DFT results

With HSE06, we obtain for the B$_\text{Si}$–B$_\text{Si}$ complex in 4H-SiC (P6$_3$mc) (4H polytype, charge -1, spin 1/2, on the hexagonal site of Si and the hexagonal site of Si, about C1 symmetry, nucleus: C with 1 B at 1.67 Å and 2 Si at 1.87 Å, with the most spin) a ¹³C Fermi contact term a of 69.4 MHz, an axial component b of the carbon-13 hyperfine tensor (A∥ = a + 2b) of 53.4 MHz, a Voronoi atomic spin population ρ of 0.596 electrons, a PAW-sphere s spin population of the atom of 0.020 electrons and a net p-electron spin within the atom's projector augmented-wave sphere of 0.300 electrons.